DFT results

crystal, space group, system, method, computed band-gap energy [eV]
HfZn3AlGa2, C2/m, "C2/m chemical order, 67% hetero-pairs", hybrid DFT (HSE06), 0.00